Simulation summary

Q: What does LAK on r²SCAN geometries give for an O atom (bonded to 1 Ga and 2 Zn; 3.93 Å from the defect) at interstitial H (charge -1; as H on metal; nearest metals Zn at 1.7 Å, Zn at 1.7 Å, Ga at 2.8 Å, Zn at 3.4 Å and Ga at 3.5 Å) in a-InGaZnO$_4$ (remark: such values missed their lab check; a learned potential made the glass; usually not the lowest form at this charge; includes a lasting rearrangement of the glass)?
A: The electric quadrupole coupling constant C_Q of the O-17 nucleus is 4.08 MHz.

Q: What does r²SCAN+rVV10 give for the reaction Si-H + H2 → Si-H + H2 of one molecule with one Si-H bond in hydrogenated amorphous silicon carbide (SiC:H) with 42% H (modelled as Si40C44H60) (at one 1.47 Å bond picked for a low transition state, with the attacked Si bonded to 1 H and 3 C, and the leaving H to 1 Si) (remark: the glass is a bond-switching model; an exchange, so it measures only a rearrangement of the glass)?
A: The zero-point contribution to the reaction energy (referenced to the isolated molecule and the empty glass, by-product in the gas phase) is 0.00 eV.

Task: estimate the TASK on r²SCAN geometries result for the F-43m SiGe host with phosphorus incorporated at 3.12% of the silicon lattice positions (7.3×10²⁰ cm⁻³) (ordered alloy, periodic array of neutral dopants, at the undoped r2SCAN lattice, no spin-orbit coupling) (remark: not checked against measurements).
Answer: VBM shift upon doping, with host-core alignment -0.059 eV, Bloch spectral weight of the VB edge 99 %, phosphorus character of the valence band edge 1.4 %, ΔE$_{CBM}$ (doped minus undoped, host cores aligned) -0.082 eV, unfolded spectral weight of the conduction band minimum 95 % and P contribution to the conduction band minimum 5.6 %

Q: What does HSE06 on r²SCAN geometries give for GaAs [F-43m] (in compression along [110], other stresses relaxed) (remark: not checked against measurements; a rough estimate, from a coarse k-mesh; in r2SCAN an instability sets in before the peak)?
A: The theoretical compressive strength estimated at the r2SCAN peak-stress strain is 27.5 GPa.

Task: estimate the r²SCAN ΔSCF on r²SCAN+rVV10 geometries result for a C atom (in C4H8O; bonded to 3 H and C) of reacted butanal (turned into C5H11O (with CH3 from the slab, on Si)) on non-crystalline SiO$_2$ carrying 4.1 Si-CH$_3$ terminations per nm² of surface (coverage 0.69 per nm²) (remark: its lab check passed, but had no case like this; one small patch, and a learned potential made the glass; other products may be lower).
Answer: C 1s BE (vs. E$_{vac}$ of the adsorbate-free surface, one-point calibration to experiment) 289.73 eV

Task: estimate the RPBE//rev-vdW-DF2 result for MoBr adsorbed on the Mo (110) facet (remark: the same calculation in rev-vdW-DF2 missed its lab check; some starts fell apart, so it may be short-lived).
Answer: reaction energy of formation from solid molybdenum, gaseous HBr and gaseous H$_2$ -0.64 eV

Q: What does r²SCAN on r²SCAN+rVV10 geometries give for an unsupported (100) nanosheet comprising 2 cationic layers of c-HfO$_2$ (Fm-3m) (bare, held to its symmetry) (remark: not checked against measurements; keeps its phase only while its symmetry is held)?
A: The surface energy per unit area (mean of both faces) is 3.06 J m-2, the E − E(bulk monoclinic P21/c) is 2661.0 meV per cation and the abs. face-to-face vacuum-level offset is 0.00 eV.

Task: estimate the RPBE on r²SCAN+rVV10 geometries result for a single Cs atom on free-standing graphene with a six-atom hole (one ring) (remark: not checked against measurements; leaving the opening costs more).
Answer: ΔE‡ for passage through the sheet, relative to the landing site 0.68 eV

Q: What does TASK give for CaCu5-type Cu$_5$Y (remark: not checked against measurements)?
A: The combined area of the spin-up and spin-down Fermi surfaces is 31.6 Å⁻², the Fermi velocity averaged over the Fermi surface is 7.97 ×10⁵ m/s and the DOS at E$_F$ is 0.380 states/(eV atom).

Q: What does PBE0-D3(BJ)//ωB97X-D3(BJ) give for the gas-phase dissociative electron attachment e⁻ + SeMeBr → SeMe⁻ + Br (remark: not checked against measurements)?
A: The thermochemical onset at 0 K is 0.60 eV.

Task: estimate the harmonic transition-state theory on rev-vdW-DF2 result for the reaction Ru(dmbd)(CO)3* + O* → Ru(CH3C(CH)C(CH2)CH3)(CO)3* + OH* on Ru(0001) precovered with 7.5 O per nm² (1.59 nm² cell, dmbd: 2,3-dimethylbutadiene) (remark: this method missed its lab check on clean surfaces' barriers; an adsorbed state may be short-lived; may be too fast, as any rise to the separated fragments isn't counted).
Answer: log10 of the forward rate constant in site⁻¹ s⁻¹ at 200 °C and unit coverages 0.3, log10 of the forward rate constant in site⁻¹ s⁻¹ at 300 °C and unit coverages 2.7 and log10 of the forward rate constant in site⁻¹ s⁻¹ at 400 °C and unit coverages 4.4

Task: estimate the PBE0-D3(BJ) on r²SCAN+rVV10 geometries result for the reaction Si-N + NH3 → Si-NH2 + H-N of one molecule with one Si-N bond in Si$_3$N$_4$ (amorphous) (at one 1.65 Å bond picked for a low transition state and for a low product, with the attacked Si bonded to 4 N, and the leaving N to 3 Si at angles of 118° and 132° to the bond) (remark: a learned potential made the glass; the attacked bond doesn't fully break).
Answer: computed E$_{LUMO}$ − E$_{HOMO}$ at Γ for the TS cell 5.16 eV and computed HOMO–LUMO gap of the product cell at Γ 5.07 eV

Task: estimate the transition-state theory on HSE06-D3(BJ)//r²SCAN+rVV10 with a CCSD(T) cluster correction result for the etch step (*Si)GeHCl2 + H2O(g) → *SiH + GeHCl2(OH)(g) (H2O breaking the last Ge-Si back bond) on Si(111), with one H on each top Si atom (1.15 nm² cell) (remark: r2SCAN+rVV10 missed its lab check on barriers).
Answer: log10 of the rate of passage through the TS in s⁻¹ per free site from the gas-phase reactant at 1 Torr and 25 °C -32.5, log10 of the rate of passage through the TS in s⁻¹ per free site from the gas-phase reactant at 1 Torr and 250 °C -17.6, log10 of the rate of passage through the TS in s⁻¹ per free site from the gas-phase reactant at 1 Torr and 600 °C -9.6, base-10 logarithm of the first-order rate constant in s⁻¹ for reaction of the adsorbed reactant at 25 °C -26.6 and base-10 logarithm of the first-order rate constant in s⁻¹ for reaction of the adsorbed reactant at 250 °C -10.6

Q: What does DFT-r2SCAN give for a free-standing 2.37 nm thick (111) film of Ag [Fm$\bar{3}$m] (10 atomic layers, 300 K, current along [10-1]) (remark: not checked against measurements)?
A: The width-normalised Sharvin conductance G$_{Sh}$/W is 27.5 G₀/nm, the ballistic conductance per unit cross-sectional area is 0.898 ×10¹⁵ S/m², the ballistic G/A as a fraction of the bulk value is 0.990 and the conductivity ratio σ/σ$_{bulk}$ assuming equal, constant relaxation times is 0.954.

Q: What does PBE0-D3(BJ) give for the gas-phase reaction InF3(NCMe) → InF3 + MeCN (NCMe: acetonitrile)?
A: The In-N bond length to the leaving ligand in the reactant is 2.263 Å, the overall Wiberg-Mayer bond order between the leaving ligand and the rest of the complex is 0.38, the relaxed bond force constant k$_{relaxed}$ for the bond that dissociates is 91 N/m, the Bader charge of the leaving ligand in the reactant is 0.11 e and the electronic dissociation energy to unrelaxed fragments is 123 kJ/mol.

Q: What does PBE0-D3(BJ)//ωB97X-D3(BJ) give for the gas-phase dissociative ionization e⁻ + GaH3(NMe3) → GaH3⁺ (as loosely held pieces) + NMe3 + 2 e⁻ (remark: not checked against measurements)?
A: The thermochemical onset at 0 K is 11.14 eV.